Relaxed structures from a DFT study of interstitial H near the interface of Al2O3 on Si(001)

They can include metastable forms and reference structures, such as a clean host or a free molecule. Learned potentials proposed many of the starting structures, and made any amorphous part.

A periodic cell (Al54H5O93Si104, charge +1), relaxed in r2SCAN:
256
Lattice="10.8885 0 0 0 10.8885 0 0.0498 0.3116 31.9149" pbc="T T T"
O 3.893 7.074 0.038
O 1.446 4.246 0.056
Si 8.354 2.577 0.544
Si 0.236 5.296 0.528
Si 4.988 5.932 0.461
Si 7.782 8.879 0.548
Si 5.978 10.468 0.472
Si 10.7 0.464 0.659
Si 2.566 3.188 0.679
Si 2.979 8.268 0.71
Si 6.603 7.22 1.645
Si 6.854 1.349 1.843
Si 1.357 6.963 1.82
Si 1.453 1.538 1.944
Si 9.616 4.105 1.887
Si 9.507 9.726 1.884
Si 4.096 4.352 1.977
Si 4.304 9.664 1.986
H 7.601 6.081 2.12
Si 5.501 2.84 3.145
Si 2.846 0.146 3.228
Si 0.029 8.325 3.176
Si 8.202 0.15 3.345
Si 0.051 2.818 3.345
Si 2.698 5.663 3.31
Si 8.397 5.39 3.394
Si 5.528 8.305 3.42
Si 4.15 1.536 4.603
Si 6.811 4.169 4.605
Si 9.591 7.002 4.622
Si 1.42 9.675 4.559
Si 9.572 1.492 4.693
Si 1.394 4.246 4.656
Si 4.1 6.946 4.681
Si 6.898 9.665 4.727
Si 0.074 0.119 5.979
Si 5.488 0.166 6.003
Si 2.774 2.872 5.982
Si 8.206 2.868 6.014
Si 0.04 5.604 6.005
Si 5.482 5.567 5.981
Si 2.752 8.336 5.99
Si 8.233 8.294 6.052
Si 1.411 1.498 7.345
Si 4.13 4.219 7.347
Si 6.847 1.51 7.382
Si 9.56 4.246 7.363
Si 6.842 6.921 7.363
Si 1.411 6.969 7.364
Si 4.112 9.685 7.354
Si 9.615 9.669 7.366
Si 2.754 0.14 8.722
Si 8.239 0.14 8.713
Si 0.035 2.858 8.703
Si 5.48 2.882 8.719
Si 2.78 5.587 8.702
Si 8.207 5.587 8.735
Si 0.06 8.321 8.732
Si 5.477 8.308 8.704
Si 1.402 4.228 10.047
Si 4.12 1.507 10.051
Si 9.573 1.504 10.105
Si 6.85 4.224 10.088
Si 4.136 6.938 10.085
Si 9.569 6.979 10.069
Si 1.398 9.674 10.11
Si 6.865 9.662 10.056
Si 5.52 0.173 11.379
Si 2.744 2.844 11.399
Si 0.043 5.609 11.386
Si 2.76 8.289 11.438
Si 0.029 0.135 11.49
Si 8.177 2.851 11.458
Si 5.536 5.608 11.458
Si 8.21 8.315 11.453
Si 4.16 4.172 12.705
Si 9.539 4.287 12.725
Si 4.182 9.681 12.687
Si 1.403 1.515 12.822
Si 1.378 6.928 12.798
Si 6.829 1.476 12.852
Si 6.903 6.96 12.87
Si 9.519 9.676 12.866
Si 2.819 5.513 14.02
Si 10.842 2.935 14.071
Si 5.527 8.417 14.115
Si 2.851 10.984 14.073
Si 5.444 2.855 14.178
Si 8.269 5.565 14.244
Si 10.872 8.269 14.181
Si 8.148 0.139 14.291
Si 4.143 6.969 15.268
Si 1.44 4.185 15.377
Si 1.428 9.671 15.38
Si 9.494 1.654 15.532
Si 6.819 4.189 15.547
Si 4.096 1.464 15.568
Si 9.592 6.935 15.7
Si 6.761 9.674 15.731
Si 0.451 0.599 16.428
Si 2.156 2.276 16.581
Si 2.666 8.135 16.625
Si 5.676 5.897 16.654
Si 0.515 5.799 16.77
Si 7.965 8.09 17.041
Si 5.586 0.424 17.104
Si 7.948 2.724 17.05
O 1.569 7.012 17.171
O 6.845 6.891 17.299
O 6.96 1.378 17.513
H 4.874 5.355 17.768
O 3.601 8.72 17.792
H 0.134 0.308 17.854
O 2.205 2.348 18.241
O 0.427 5.027 18.21
O 8.513 8.748 18.404
O 8.283 3.35 18.475
O 5.188 0.367 18.738
Al 1.618 0.846 19.29
Al 1.075 3.623 19.251
O 1.511 10.022 19.269
Al 7.024 0.885 19.414
Al 3.744 8.268 19.452
O 8.785 0.612 19.599
O 2.519 4.672 19.574
O 5.448 7.625 19.581
O 0.348 2.049 19.681
O 5.443 4.697 19.818
Al 1.178 6.046 19.75
O 7.935 5.622 19.852
Al 8.652 9.64 19.936
Al 6.272 6.165 20.013
O 2.263 7.472 19.999
Al 7.626 3.785 20.145
O 10.704 7.204 20.087
O 6.584 2.294 20.317
Al 0.869 8.778 20.347
O 6.911 10.168 20.326
Al 4.44 11.085 20.426
O 2.897 1.041 20.512
Al 9.832 1.606 20.625
Al 3.922 4.426 20.559
O 0.308 4.674 20.584
Al 9.131 6.64 20.696
O 4.292 9.389 20.711
O 10.184 9.631 20.797
Al 6.037 8.702 20.975
O 8.091 8.115 21.084
O 9.075 3.141 21.157
O 4.144 3.035 21.616
O 6.115 6.632 21.768
O 5.229 0.731 21.931
O 10.615 0.934 22.042
O 6.935 4.062 22.049
O 3.419 5.495 21.989
Al 2.831 1.902 22.058
Al 5.857 2.501 22.061
Al 10.439 4.443 22.14
O 1.391 9.209 22.103
O 9.092 5.699 22.227
O 1.543 3.108 22.386
Al 10.659 10.036 22.509
Al 4.662 6.47 22.736
O 6.233 9.136 22.741
O 7.372 1.672 22.909
Al 8.218 8.45 22.885
Al 6.68 10.931 22.907
Al 8.333 3.121 22.967
Al 2.183 4.649 22.964
O 0.728 5.607 23.051
Al 7.233 5.581 23.087
O 10.007 8.308 23.172
O 2.188 0.883 23.324
O 3.994 7.964 23.258
O 8.364 10.221 23.256
O 10.078 3.177 23.441
Al 2.439 8.766 23.401
Al 0.44 1.818 23.496
Al 10.914 6.995 23.936
O 5.292 2.737 23.956
O 5.499 5.578 23.973
O 7.67 7.15 23.953
O 10.774 10.811 24.243
O 7.957 4.353 24.304
Al 4.994 9.176 24.271
O 2.996 4.155 24.434
O 5.745 10.826 24.5
O 1.475 7.838 24.567
Al 4.764 4.214 24.694
O 3.209 9.749 24.728
Al 9.157 10.48 24.835
Al 2.15 0.437 25.073
Al 5.083 1.424 25.073
O 1.044 2.057 25.286
O 10.265 6.166 25.352
Al 8.879 5.073 25.579
Al 7.415 7.684 25.636
O 5.727 8.295 25.644
O 3.454 1.573 25.68
O 8.577 9.044 25.707
Al 2.327 3.149 25.831
O 8.579 0.604 26.192
Al 2.017 8.45 26.181
O 7.738 6.11 26.444
O 1.446 10.228 26.432
O 5.886 2.016 26.549
O 4.515 4.352 26.475
O 1.85 4.895 26.592
O 3.483 7.443 26.742
O 9.876 4.24 26.807
Al 0.282 5.763 26.909
Al 3.409 5.711 27.035
Al 7.365 1.372 27.164
O 0.813 7.533 27.181
Al 5.198 8.119 27.408
Al 8.244 9.759 27.363
O 2.755 2.882 27.704
Al 4.74 2.866 27.657
O 7.256 8.304 27.69
Al 0.413 10.878 27.718
Al 9.672 2.991 27.976
O 9.953 9.736 27.974
O 7.966 2.651 28.168
O 5.668 6.548 28.248
Al 7.624 6.604 28.166
O 7.059 10.897 28.216
O 10.63 1.541 28.312
O 4.682 9.422 28.384
Al 10.661 8.142 28.487
O 9.439 6.91 28.55
O 0.506 5.247 28.686
O 4.438 1.358 28.761
Al 1.908 4.21 28.777
O 3.325 5.284 28.815
Al 2.711 1.552 28.928
O 5.613 3.771 28.944
O 1.796 10.954 28.927
Al 5.454 10.762 29.095
O 7.959 5.236 29.294
Al 5.004 5.393 29.372
Al 7.296 3.641 29.517
Al 9.811 5.42 29.615
O 9.895 3.518 29.676
O 1.656 2.723 29.859
O 0.578 8.574 29.906
Al 10.87 2.094 30.136
Al 1.39 9.961 30.361
O 5.671 10.94 30.828
O 0.375 0.456 31.008
O 5.483 5.557 31.007
H 8.232 8.787 31.085
O 7.527 3.189 31.16
O 10.261 5.996 31.194
H 3.431 2.883 31.513
O 2.565 9.686 31.554
O 9.775 2.003 31.897

A periodic cell (Al54H5O93Si104, charge +1), relaxed in r2SCAN:
256
Lattice="10.8885 0 0 0 10.8885 0 0.0498 0.3116 31.9149" pbc="T T T"
O 1.41 4.241 0.057
O 3.951 7.076 0.067
Si 8.341 2.532 0.505
Si 0.203 5.303 0.512
Si 5.027 5.912 0.489
Si 5.994 10.401 0.479
Si 10.685 0.431 0.649
Si 7.746 8.744 0.616
Si 2.528 3.18 0.681
Si 3.003 8.254 0.708
Si 6.845 1.315 1.826
Si 9.555 4.103 1.827
Si 1.361 6.951 1.812
Si 6.717 6.984 1.774
Si 1.407 1.544 1.95
Si 9.481 9.7 1.874
Si 4.07 4.332 1.968
Si 4.303 9.658 1.994
Si 7.945 5.354 2.937
Si 5.474 2.811 3.122
Si 2.843 0.161 3.216
Si 0.077 8.375 3.155
Si 8.198 0.14 3.34
Si 10.879 2.848 3.33
Si 2.696 5.659 3.31
Si 5.532 8.26 3.383
H 8.826 6.327 3.855
Si 4.138 1.531 4.604
Si 1.376 4.248 4.638
Si 6.782 4.156 4.575
Si 1.441 9.705 4.572
Si 9.555 1.494 4.687
Si 4.091 6.956 4.677
Si 6.878 9.649 4.7
Si 9.782 7.199 4.804
Si 0.072 0.142 5.978
Si 5.487 0.162 5.993
Si 2.763 2.882 5.972
Si 8.193 2.884 5.988
Si 0.072 5.596 6.045
Si 5.474 5.57 5.962
Si 2.756 8.345 5.995
Si 8.219 8.354 6.097
Si 1.413 1.511 7.347
Si 4.127 4.229 7.34
Si 6.844 1.524 7.367
Si 9.543 4.249 7.362
Si 6.842 6.915 7.359
Si 1.429 6.986 7.389
Si 4.116 9.692 7.357
Si 9.624 9.713 7.396
Si 2.754 0.147 8.722
Si 8.232 0.172 8.726
Si 0.031 2.869 8.701
Si 5.474 2.886 8.711
Si 2.793 5.595 8.715
Si 8.204 5.594 8.74
Si 0.059 8.334 8.742
Si 5.482 8.312 8.702
Si 1.401 4.237 10.047
Si 4.119 1.514 10.051
Si 9.573 1.522 10.116
Si 6.843 4.228 10.087
Si 4.144 6.947 10.094
Si 9.566 6.987 10.072
Si 1.401 9.685 10.116
Si 6.867 9.671 10.055
Si 5.519 0.18 11.379
Si 2.742 2.851 11.399
Si 0.043 5.617 11.388
Si 2.763 8.297 11.441
Si 0.029 0.145 11.494
Si 8.175 2.864 11.464
Si 5.539 5.613 11.463
Si 8.21 8.325 11.456
Si 4.159 4.177 12.706
Si 9.538 4.297 12.728
Si 4.183 9.689 12.69
Si 1.404 1.523 12.825
Si 1.38 6.935 12.799
Si 6.828 1.482 12.853
Si 6.905 6.967 12.873
Si 9.52 9.684 12.868
Si 2.818 5.518 14.021
Si 10.841 2.942 14.072
Si 5.527 8.422 14.116
Si 2.851 10.991 14.075
Si 5.443 2.86 14.179
Si 8.27 5.572 14.248
Si 10.873 8.275 14.182
Si 8.147 0.145 14.292
Si 4.143 6.973 15.269
Si 1.441 4.19 15.378
Si 1.429 9.676 15.381
Si 9.493 1.659 15.532
Si 6.819 4.193 15.547
Si 4.096 1.469 15.57
Si 9.595 6.94 15.702
Si 6.762 9.679 15.732
Si 0.451 0.604 16.428
Si 2.155 2.279 16.582
Si 2.667 8.139 16.627
Si 5.677 5.901 16.655
Si 0.515 5.803 16.771
Si 7.967 8.094 17.04
Si 5.586 0.427 17.105
Si 7.947 2.726 17.052
O 1.569 7.016 17.169
O 6.847 6.896 17.294
O 6.96 1.38 17.513
H 4.877 5.361 17.771
O 3.602 8.722 17.793
H 0.131 0.311 17.853
O 2.204 2.348 18.241
O 0.428 5.028 18.21
O 8.515 8.75 18.402
O 8.283 3.351 18.476
O 5.188 0.367 18.737
Al 1.617 0.845 19.291
Al 1.073 3.621 19.253
O 1.508 10.021 19.265
Al 7.024 0.882 19.415
Al 3.746 8.264 19.452
O 8.785 0.61 19.599
O 2.518 4.669 19.574
O 5.448 7.621 19.58
O 0.347 2.047 19.68
O 5.441 4.693 19.816
Al 1.178 6.044 19.753
O 7.934 5.619 19.851
Al 8.652 9.638 19.937
Al 6.271 6.161 20.016
O 2.263 7.47 19.996
Al 7.625 3.783 20.147
O 10.704 7.201 20.087
O 6.584 2.292 20.317
Al 0.868 8.776 20.346
O 6.91 10.165 20.324
Al 4.44 11.082 20.426
O 2.896 1.037 20.512
Al 9.832 1.603 20.626
Al 3.921 4.422 20.56
O 0.306 4.671 20.583
Al 9.131 6.637 20.696
O 4.292 9.386 20.71
O 10.184 9.629 20.797
Al 6.037 8.698 20.975
O 8.091 8.112 21.083
O 9.075 3.138 21.158
O 4.144 3.031 21.616
O 6.114 6.628 21.768
O 5.229 0.727 21.931
O 10.615 0.93 22.042
O 6.935 4.057 22.048
O 3.418 5.491 21.989
Al 2.83 1.899 22.058
Al 5.857 2.496 22.062
Al 10.439 4.439 22.14
O 1.392 9.205 22.101
O 9.091 5.695 22.226
O 1.542 3.105 22.383
Al 10.659 10.031 22.509
Al 4.662 6.464 22.736
O 6.233 9.132 22.741
O 7.373 1.667 22.906
Al 8.218 8.445 22.885
Al 6.68 10.926 22.908
Al 8.334 3.115 22.968
Al 2.183 4.644 22.965
O 0.728 5.602 23.05
Al 7.233 5.575 23.088
O 10.007 8.302 23.17
O 2.185 0.879 23.323
O 3.994 7.959 23.255
O 8.365 10.216 23.254
O 10.079 3.172 23.44
Al 2.439 8.76 23.399
Al 0.44 1.814 23.496
Al 10.913 6.989 23.936
O 5.292 2.73 23.956
O 5.498 5.571 23.972
O 7.669 7.145 23.952
O 10.776 10.803 24.242
O 7.957 4.346 24.302
Al 4.993 9.171 24.27
O 2.995 4.147 24.432
O 5.746 10.82 24.499
O 1.476 7.831 24.565
Al 4.764 4.208 24.695
O 3.209 9.744 24.723
Al 9.159 10.471 24.834
Al 2.146 0.429 25.071
Al 5.08 1.416 25.073
O 1.042 2.051 25.286
O 10.264 6.158 25.35
Al 8.878 5.065 25.58
Al 7.413 7.677 25.636
O 5.725 8.287 25.641
O 3.45 1.564 25.677
O 8.577 9.036 25.704
Al 2.329 3.14 25.832
O 8.579 0.597 26.187
Al 2.017 8.44 26.181
O 7.732 6.099 26.441
O 1.446 10.217 26.429
O 5.881 2.004 26.55
O 4.514 4.343 26.474
O 1.852 4.883 26.595
O 3.482 7.433 26.74
O 9.878 4.231 26.805
Al 0.282 5.752 26.907
Al 3.412 5.702 27.039
Al 7.363 1.362 27.158
O 0.814 7.521 27.177
Al 5.197 8.111 27.406
Al 8.244 9.749 27.36
O 2.762 2.87 27.706
Al 4.738 2.857 27.659
O 7.255 8.294 27.683
Al 0.416 10.865 27.719
Al 9.674 2.979 27.974
O 9.953 9.725 27.969
O 7.966 2.647 28.152
Al 7.62 6.594 28.163
O 7.062 10.888 28.212
O 10.626 1.526 28.313
O 5.664 6.542 28.253
O 4.681 9.418 28.376
O 9.438 6.897 28.532
Al 10.659 8.13 28.481
O 0.506 5.236 28.683
O 4.446 1.349 28.776
Al 1.908 4.2 28.775
O 3.324 5.277 28.82
Al 2.716 1.542 28.932
O 5.608 3.77 28.939
O 1.802 10.944 28.922
Al 5.462 10.747 29.1
O 7.958 5.226 29.291
Al 5.002 5.39 29.385
Al 7.289 3.632 29.5
Al 9.809 5.411 29.603
O 9.895 3.508 29.675
O 1.652 2.712 29.855
O 0.584 8.564 29.894
Al 10.868 2.077 30.134
Al 1.407 9.943 30.354
O 5.704 10.886 30.831
O 0.4 0.436 31.011
O 5.491 5.542 31.018
O 7.504 3.138 31.129
O 10.257 6.024 31.167
H 8.225 8.678 31.153
H 3.395 2.871 31.521
O 2.591 9.653 31.534
O 9.756 1.953 31.861

A periodic cell (Al54H5O93Si104, net moment 1 μB), relaxed in r2SCAN:
256
Lattice="10.8885 0 0 0 10.8885 0 0.0498 0.3116 31.9149" pbc="T T T"
O 1.466 4.251 0.04
Si 4.972 5.973 0.441
Si 0.247 5.293 0.535
Si 7.744 8.912 0.516
Si 5.973 10.508 0.463
Si 8.367 2.589 0.557
Si 10.699 0.454 0.674
Si 2.581 3.193 0.693
Si 2.97 8.258 0.695
Si 6.587 7.225 1.587
Si 6.85 1.37 1.845
Si 1.353 6.968 1.829
Si 1.468 1.527 1.945
Si 9.641 4.098 1.899
Si 9.487 9.711 1.871
Si 4.114 4.372 1.972
Si 4.312 9.657 1.959
H 7.574 6.155 2.243
Si 2.861 0.135 3.211
Si 5.518 2.863 3.153
Si 0.015 8.322 3.185
Si 8.199 0.147 3.337
Si 0.062 2.801 3.333
Si 2.704 5.663 3.311
Si 8.472 5.339 3.444
Si 5.535 8.297 3.367
Si 4.166 1.531 4.589
Si 6.855 4.155 4.623
Si 9.621 6.97 4.643
Si 1.43 9.669 4.55
Si 9.575 1.486 4.688
Si 1.399 4.236 4.651
Si 4.122 6.951 4.664
Si 6.896 9.642 4.706
Si 0.082 0.111 5.969
Si 5.504 0.155 5.99
Si 8.208 2.848 6.027
Si 2.788 2.864 5.969
Si 0.067 5.603 6.015
Si 5.501 5.564 5.964
Si 2.766 8.328 5.98
Si 8.246 8.282 6.033
Si 1.423 1.492 7.335
Si 4.152 4.212 7.333
Si 4.127 9.679 7.343
Si 6.867 1.482 7.389
Si 9.576 4.235 7.356
Si 6.855 6.917 7.354
Si 1.445 6.952 7.37
Si 9.627 9.652 7.354
Si 2.767 0.132 8.712
Si 8.255 0.115 8.716
Si 0.049 2.851 8.698
Si 5.496 2.868 8.709
Si 2.813 5.576 8.705
Si 8.222 5.578 8.726
Si 0.079 8.308 8.721
Si 5.493 8.301 8.697
Si 4.132 1.5 10.045
Si 1.42 4.219 10.041
Si 9.587 1.493 10.099
Si 6.863 4.216 10.079
Si 4.158 6.93 10.087
Si 9.582 6.97 10.061
Si 6.88 9.647 10.059
Si 1.411 9.666 10.101
Si 5.534 0.166 11.374
Si 2.757 2.836 11.397
Si 0.058 5.601 11.379
Si 2.774 8.282 11.431
Si 0.043 0.127 11.486
Si 8.191 2.843 11.451
Si 5.555 5.599 11.457
Si 8.225 8.302 11.454
Si 4.173 4.166 12.703
Si 9.552 4.279 12.719
Si 4.194 9.675 12.684
Si 1.415 1.508 12.82
Si 6.841 1.47 12.848
Si 1.391 6.923 12.793
Si 6.919 6.95 12.872
Si 9.531 9.67 12.863
Si 2.832 5.508 14.017
Si 10.852 2.929 14.069
Si 5.539 8.409 14.113
Si 2.863 10.978 14.071
Si 5.457 2.849 14.175
Si 8.285 5.556 14.242
Si 10.884 8.263 14.178
Si 8.159 11.023 14.29
Si 4.154 6.964 15.27
Si 1.449 4.185 15.374
Si 1.439 9.666 15.378
Si 9.503 1.65 15.535
Si 6.832 4.184 15.545
Si 4.104 1.463 15.568
Si 9.601 6.933 15.699
Si 6.769 9.671 15.731
Si 0.465 0.598 16.425
Si 2.164 2.278 16.58
Si 2.674 8.132 16.624
Si 5.688 5.891 16.653
Si 0.521 5.799 16.765
Si 7.971 8.088 17.042
Si 5.59 0.422 17.104
Si 7.954 2.721 17.053
O 1.578 7.009 17.176
O 6.851 6.889 17.308
O 6.963 1.377 17.52
H 4.889 5.344 17.766
O 3.6 8.722 17.797
H 0.153 0.312 17.855
O 2.204 2.352 18.243
O 0.426 5.031 18.209
O 8.515 8.744 18.409
O 8.284 3.347 18.482
O 5.186 0.371 18.742
Al 1.069 3.627 19.249
Al 1.612 0.85 19.286
O 1.51 10.024 19.279
Al 7.019 0.887 19.416
Al 3.738 8.271 19.456
O 8.781 0.612 19.605
O 2.513 4.675 19.58
O 5.441 7.626 19.59
O 0.342 2.054 19.677
Al 1.17 6.05 19.747
O 5.437 4.699 19.824
O 7.93 5.622 19.858
Al 8.648 9.639 19.938
Al 6.268 6.167 20.02
O 2.257 7.475 20.005
Al 7.624 3.785 20.148
O 10.699 7.208 20.091
O 6.581 2.297 20.321
O 6.908 10.167 20.327
Al 4.433 0.203 20.427
Al 0.864 8.782 20.355
O 2.888 1.046 20.515
Al 9.829 1.609 20.626
Al 3.916 4.43 20.564
O 0.296 4.68 20.58
Al 9.128 6.639 20.703
O 4.286 9.395 20.713
O 10.177 9.632 20.802
Al 6.03 8.706 20.979
O 8.086 8.114 21.091
O 9.072 3.142 21.162
O 4.136 3.038 21.62
O 6.109 6.632 21.775
O 5.227 0.733 21.93
O 10.617 0.937 22.039
O 3.414 5.501 21.991
Al 2.814 1.912 22.06
Al 5.851 2.503 22.066
O 6.931 4.063 22.052
Al 10.44 4.438 22.143
O 1.384 9.218 22.11
O 9.09 5.697 22.232
O 1.525 3.118 22.372
Al 10.647 10.04 22.514
Al 4.655 6.473 22.744
O 6.222 9.14 22.745
O 7.37 1.674 22.909
Al 8.212 8.45 22.892
Al 6.673 10.934 22.909
Al 8.328 3.124 22.972
Al 2.177 4.65 22.962
O 0.724 5.61 23.055
Al 7.226 5.582 23.095
O 10.001 8.31 23.176
O 2.182 0.898 23.336
O 3.985 7.967 23.264
O 8.357 10.224 23.25
O 10.072 3.175 23.447
Al 2.433 8.777 23.409
Al 0.428 1.811 23.509
Al 10.908 6.997 23.943
O 5.293 2.735 23.958
O 5.49 5.575 23.978
O 7.659 7.153 23.959
O 10.753 10.828 24.241
O 7.951 4.353 24.307
Al 4.986 9.183 24.276
O 2.996 4.13 24.411
O 5.742 10.833 24.504
O 1.467 7.85 24.572
Al 4.753 4.21 24.696
O 3.21 9.768 24.722
Al 9.138 10.495 24.837
Al 2.158 0.456 25.089
Al 5.082 1.43 25.085
O 1.043 2.063 25.293
O 10.247 6.17 25.352
Al 8.868 5.072 25.587
Al 7.403 7.687 25.647
O 5.713 8.295 25.645
O 3.455 1.59 25.706
O 8.555 9.057 25.7
Al 2.309 3.179 25.844
O 8.566 0.62 26.189
Al 1.999 8.451 26.193
O 7.722 6.106 26.445
O 1.437 10.233 26.429
O 4.481 4.35 26.474
O 1.837 4.934 26.512
O 5.887 2.036 26.551
O 3.467 7.448 26.749
O 9.869 4.235 26.806
Al 0.277 5.755 26.904
Al 3.372 5.713 27.038
Al 7.36 1.386 27.174
O 0.796 7.532 27.176
Al 5.181 8.117 27.41
Al 8.227 9.764 27.363
O 2.705 2.913 27.726
Al 4.718 2.87 27.655
O 7.253 8.3 27.681
Al 0.403 10.877 27.728
Al 9.672 2.994 27.99
O 9.937 9.734 27.961
O 7.963 2.658 28.182
O 5.656 6.55 28.244
Al 7.615 6.599 28.17
O 7.043 10.901 28.208
O 10.615 1.535 28.325
O 4.677 9.431 28.377
O 9.435 6.898 28.54
Al 10.644 8.141 28.481
O 4.41 1.364 28.733
O 0.514 5.236 28.673
O 3.305 5.288 28.819
Al 2.685 1.554 28.932
O 5.598 3.776 28.938
Al 1.899 4.202 28.884
O 1.787 10.948 28.924
Al 5.436 10.775 29.097
O 7.954 5.235 29.295
Al 4.989 5.4 29.375
Al 7.277 3.647 29.532
Al 9.811 5.419 29.622
O 9.905 3.527 29.679
O 1.641 2.698 29.9
O 0.573 8.575 29.886
Al 10.84 2.084 30.174
Al 1.375 9.96 30.367
O 5.643 10.993 30.817
O 0.357 0.439 31.01
O 5.475 5.561 30.999
H 8.209 8.867 31.041
O 7.542 3.192 31.162
O 10.288 5.998 31.184
H 3.445 2.895 31.519
O 2.554 9.689 31.549
O 9.786 2.004 31.886
O 3.858 7.348 31.888
